Simulation summary

We ran LDA on AlGaIn4As6 (space group Cm) (under 4 GPa pressure) and found that its atomic volume is 24.3 Å³/atom.
When B2 MgAu (space group Pm-3m) (+3% biaxial strain in the (111) plane, other dimensions held) is calculated with PET-OMat-S (machine-learned potential), the lowest Γ-point phonon frequency excluding acoustic modes (imaginary reported as negative) is 151.0 cm^-1.
When ordered HgSe0.5Te0.5 (space group P-4m2) is calculated with PBE+D4, the atomic volume is 32.3 Å³/atom.
We ran PBE0 on CaTi4P6O24 (space group R-3) (+2.25% uniaxial strain along [0001]) and found that its calculated bandgap is 5.34 eV.